Computed values

We ran DD-RSH-CAM on Mn on W's site in 2H-WS2 (P63/mmc) and found that its shortest Mn–S bond length, q = 0 is 2.35 angstrom, its displacement of Mn from the lattice site in charge state 0 is 0.06 angstrom, its shortest Mn–S bond length, q = -1 is 2.46 angstrom, its displacement of Mn from the lattice site in charge state -1 is 0.01 angstrom, its shortest Mn–S bond length, q = -2 is 2.33 angstrom and its displacement of Mn from the lattice site in charge state -2 is 0.20 angstrom.